Calculated properties

DFT (r2SCAN) run on bcc Mo Σ5 (001) twist grain boundary containing Ta, substituting on the most open Mo site, one solute atom per 0.99 nm² (remark: this method missed its lab check) finished: E_seg relative to a substitutional site in bulk Mo (negative if bound) = -0.06 eV